Simulation summary

gas-phase reaction TiBr4 + H2S → TiBr3(SH) + HBr | PBE0-D3(BJ) | magnitude of the imaginary vibrational frequency at the first-order saddle point: 221 cm^-1 | breaking S-H bond length in the transition state: 1.760 Å | breaking Ti-Br bond length in the transition state: 2.931 Å | interatomic distance between bromine and hydrogen in the transition state, for the bond that forms: 1.589 Å | interatomic distance between titanium and sulfur in the transition state, for the bond that forms: 2.417 Å
gas-phase reaction SiClI3 → SiClI + I2 | ωB97M-V (remark: spin-contaminated) | abs(ν$_{imag}$) at the TS: 143 cm^-1 | shortest Si-I distance in the transition state (breaking bond): 2.610 Å | longest Si-I distance in the transition state (breaking bond): 3.107 Å | length of the forming I-I bond at the TS: 3.21 Å
gas-phase reaction cyclo[C(CH3)(SiH3)CHCHCHCH] → cyclo[CH(CH3)CHCHCHCH] + SiH2 | ωB97M-V | abs(ν$_{imag}$) at the TS: 1139 cm^-1 | Si-H bond length in the transition state (breaking bond): 1.512 Å | Si-C bond length in the transition state (breaking bond): 2.382 Å | C-H separation at the saddle point for the nascent bond: 1.532 Å
gas-phase reaction GeMe3(iBu) → GeHMe3 + Me2C=CH2 | PBE0-D3(BJ) | magnitude of the imaginary vibrational frequency at the first-order saddle point: 830 cm^-1 | breaking C-H bond length in the transition state: 1.742 Å | breaking Ge-C bond length in the transition state: 2.354 Å | interatomic distance between germanium and hydrogen in the transition state, for the bond that forms: 1.759 Å
gas-phase reaction Te(NHtBu)2 → Te(NH2)(NHtBu) + Me2C=CH2 | PBE0-D3(BJ) | magnitude of the imaginary vibrational frequency at the first-order saddle point: 1132 cm^-1 | breaking C-H bond length in the transition state: 1.683 Å | breaking N-C bond length in the transition state: 1.572 Å | interatomic distance between nitrogen and hydrogen in the transition state, for the bond that forms: 1.147 Å
gas-phase reaction BMe2(tBu) → BHMe2 + Me2C=CH2 | PBE0-D3(BJ) | magnitude of the imaginary vibrational frequency at the first-order saddle point: 396 cm^-1 | breaking C-H bond length in the transition state: 1.747 Å | breaking B-C bond length in the transition state: 1.867 Å | interatomic distance between boron and hydrogen in the transition state, for the bond that forms: 1.241 Å
gas-phase reaction GaMe2(tBu) → GaHMe2 + Me2C=CH2 | PBE0-D3(BJ) | magnitude of the imaginary vibrational frequency at the first-order saddle point: 834 cm^-1 | breaking C-H bond length in the transition state: 1.638 Å | breaking Ga-C bond length in the transition state: 2.176 Å | interatomic distance between gallium and hydrogen in the transition state, for the bond that forms: 1.682 Å
the gas-phase reaction Ga(NEtMe)3 + H2O → Ga(NEtMe)2(OH) + HNEtMe | PBE0-D3(BJ) | magnitude of the imaginary vibrational frequency at the first-order saddle point: 700 cm^-1 | breaking O-H bond length in the transition state: 1.125 Å | breaking Ga-N bond length in the transition state: 1.962 Å | interatomic distance between nitrogen and hydrogen in the transition state, for the bond that forms: 1.428 Å | interatomic distance between gallium and oxygen in the transition state, for the bond that forms: 2.061 Å
gas-phase reaction P(tBu)3 → PH(tBu)2 + Me2C=CH2 | PBE0-D3(BJ) | magnitude of the imaginary vibrational frequency at the first-order saddle point: 1017 cm^-1 | breaking C-H bond length in the transition state: 1.942 Å | breaking P-C bond length in the transition state: 1.916 Å | interatomic distance between phosphorus and hydrogen in the transition state, for the bond that forms: 1.475 Å
gas-phase reaction AlH2(NEtMe) → AlH3 + MeN=CHMe | PBE0-D3(BJ) | magnitude of the imaginary vibrational frequency at the first-order saddle point: 527 cm^-1 | breaking C-H bond length in the transition state: 1.823 Å | breaking Al-N bond length in the transition state: 1.983 Å | interatomic distance between aluminum and hydrogen in the transition state, for the bond that forms: 1.691 Å
gas-phase reaction BCl2(OMe) → BHCl2 + HCHO | PBE0-D3(BJ) | magnitude of the imaginary vibrational frequency at the first-order saddle point: 519 cm^-1 | breaking C-H bond length in the transition state: 1.952 Å | breaking B-O bond length in the transition state: 1.633 Å | interatomic distance between boron and hydrogen in the transition state, for the bond that forms: 1.245 Å
gas-phase reaction Si(nBu)(NMe2)3 → SiH(NMe2)3 + C4H8, C4H8: 1-butene | PBE0-D3(BJ) | magnitude of the imaginary vibrational frequency at the first-order saddle point: 411 cm^-1 | breaking C-H bond length in the transition state: 1.878 Å | breaking Si-C bond length in the transition state: 2.269 Å | interatomic distance between silicon and hydrogen in the transition state, for the bond that forms: 1.572 Å
gas-phase reaction NbH(OEt)4 → Nb(OEt)3 + EtOH | PBE0-D3(BJ) | magnitude of the imaginary vibrational frequency at the first-order saddle point: 1222 cm^-1 | breaking Nb-H bond length in the transition state: 1.862 Å | breaking Nb-O bond length in the transition state: 2.141 Å | interatomic distance between oxygen and hydrogen in the transition state, for the bond that forms: 1.225 Å
gas-phase reaction SiH3(OSiH3) → SiH2 + SiH3(OH) | PBE0-D3(BJ) | magnitude of the imaginary vibrational frequency at the first-order saddle point: 1530 cm^-1 | breaking Si-H bond length in the transition state: 1.641 Å | breaking Si-O bond length in the transition state: 1.892 Å | interatomic distance between oxygen and hydrogen in the transition state, for the bond that forms: 1.224 Å
gas-phase reaction NbF5 + H2O → NbF4(OH) + HF | PBE0-D3(BJ) | magnitude of the imaginary vibrational frequency at the first-order saddle point: 492 cm^-1 | breaking O-H bond length in the transition state: 1.296 Å | breaking Nb-F bond length in the transition state: 2.202 Å | interatomic distance between fluorine and hydrogen in the transition state, for the bond that forms: 1.084 Å | interatomic distance between niobium and oxygen in the transition state, for the bond that forms: 2.052 Å
gas-phase reaction Ni(dmap)2 → NiH(dmap) + CH3N(CH3)CH2C(CH3)O, dmap: 1-dimethylamino-2-propoxide | ωB97M-V (remark: spin-contaminated; a ground state's spin is unsure) | abs(ν$_{imag}$) at the TS: 358 cm^-1 | C-H bond length in the transition state (breaking bond): 1.451 Å | Ni-O bond length in the transition state (breaking bond): 2.483 Å | Ni-H separation at the saddle point for the nascent bond: 1.605 Å